Computed values

AlSc4Zn3 (R-3m, #166), neutral Sc antisite on the Zn site (site 1 of 2), 32-atom cell by HSE03 → near-Fermi-level density of states (DOS, window half-width ≈ 0.4 eV) 0.669 states/eV per atom
Al8B18Zr (C2/c, #15), middle pair by optB88-vdW → near-Fermi-level density of states (DOS, window half-width ≈ 0.4 eV) 0.143 states/eV per atom